crystal, space group, case, method, result
monoclinic HfO2, -, "N at an interstitial site (N_i), charge +1, C1 symmetry, atom: the defect's N, with 2 O and 2 Hf as neighbours", r2SCAN, highest local vibrational mode (LVM) frequency with only this atom allowed to move 707 1/cm; Einstein wavenumber along the intermediate principal axis (all other atoms fixed) 578 1/cm; Einstein wavenumber along the softest principal axis (all other atoms fixed) 497 1/cm
4H-SiC, P63mc, "Sc on Si's site next to interstitial C, 4H polytype, charge -2, Cs symmetry, atom: the defect's C, with 1 C, 2 Si and 1 Sc as neighbours", r2SCAN, highest local vibrational mode (LVM) frequency with only this atom allowed to move 1190 1/cm; Einstein wavenumber along the intermediate principal axis (all other atoms fixed) 669 1/cm; Einstein wavenumber along the softest principal axis (all other atoms fixed) 577 1/cm
quartz (SiO2), "P3_221, no. 154", "complex formed by S substituting for O and C substituting for O (SO–CO), charge 0, C1 symmetry, atom: the defect's C, with 1 S and 2 Si as neighbours", PBEsol at r²SCAN's lattice, highest local vibrational mode (LVM) frequency with only this atom allowed to move 979 1/cm
Si, -, "complex formed by F at an interstitial site and substitutional Al (F_i–Al_Si), charge 0, C1 symmetry, atom: the defect's Al, with 1 F and 3 Si as neighbours", r2SCAN, highest local vibrational mode (LVM) frequency with only this atom allowed to move 375 1/cm; Einstein wavenumber along the intermediate principal axis (all other atoms fixed) 369 1/cm; Einstein wavenumber along the softest principal axis (all other atoms fixed) 363 1/cm
beta-Si3N4, "P6_3/m, no. 176", "complex formed by H at an interstitial site and a Si vacancy (H_i–V_Si), charge -3, Cs symmetry, atom: the defect's H, with 1 N as neighbours", r2SCAN, highest local vibrational mode (LVM) frequency with only this atom allowed to move 3160 1/cm; Einstein wavenumber along the intermediate principal axis (all other atoms fixed) 1100 1/cm; Einstein wavenumber along the softest principal axis (all other atoms fixed) 637 1/cm